{"formula": "amorphous form of InGaZnO4", "case": "O atom (bonded to 1 In, 1 Ga and 1 Zn; 2.95 Å from the defect) at an O vacancy holding one H (charge +1; as H on metal; the missing O was bonded to 1 In, 1 Ga and 2 Zn; nearest metals Ga at 1.9 Å, Zn at 2.3 Å, Zn at 2.4 Å, In at 2.5 Å and Zn at 3.2 Å)", "xc": "r²SCAN", "remark": "not checked against measurements; a learned potential made the glass; without the cell's charged background, about 0.2 eV higher per unit of positive charge; with the core hole its sign may differ", "initial-state O 1s binding-energy shift (relative to its element's mean in the defect-free film) [eV]": 0.06, "initial-state O 1s binding-energy shift (relative to the same atom without the defect) [eV]": 0.07}